First-principles data

formula; symmetry; case; theory; remark; result
trigonal Cs2BaTiS4; P-3m1; -; PET-OMat-S (machine-learned potential); -; lowest zone-center optical phonon frequency (negative if imaginary) -79.44 cm^-1
orthorhombic WNb6; Fmmm; -; PET-OMat-S (machine-learned potential); -; enthalpy of formation 0.00 eV/atom
monoclinic CdIn2Se2Te2; C2; +3% [100] uniaxial strain, lateral dimensions fixed; PBE; -; "mean nearest-neighbour distance 2.721 Å; minimum first-shell distance around Te 2.832 Å; distance from Te to its farthest first-shell neighbor 2.863 Å"
YBi2FeO6; R3; on the lattice of LaBi2FeO6; PBE; -; magnetic moment per atom 0.50 μ_B/atom
Ga-III; -; -; PET-OMat-S (machine-learned potential); -; "C11 46.11 GPa; C12 56.38 GPa; C13 41.38 GPa; C33 58.05 GPa; C44 -6.06 GPa"
trigonal ordered WSe0.5Te1.5; P3m1; (0001) in-plane biaxial strain of -0.8%; rev-vdW-DF2; -; "E_strained − E_unstrained 1.939 meV atom⁻¹; average in-plane stress (σ_xx + σ_yy)/2 (tensile > 0) -1.381 GPa"
rhombohedral NbSSe; R3m; -; LDA; -; average volume per atom 19.6 Å³ per atom
BaMn2Sb2; I4/mmm; -; r2SCAN; not the ground state; magnetic moment per atom 1.65 μ_B/atom